Computed values

Calculations on AlAs5Ga6N2 (Cm) with GFN1-xTB (tight binding) yield a bulk elastic modulus of 63 GPa. Calculations on Ge2N8Si3Sn (Pm) with PBEsol yield a volume of 12.0 Å3/atom. With optB88-vdW, we obtain for hafnium dioxide (HfO2) (P42/nmc) (remark: doubtful: the result may have an error that comes from the set-up or the analysis) an electron effective mass m* of 0.87 m₀. With PBE+D3(BJ), we obtain for Ti2CO2 (I-4m2) (on the lattice of Ge2CO2) (remark: without LO-TO splitting) a highest Γ-point phonon frequency of 789 cm-1.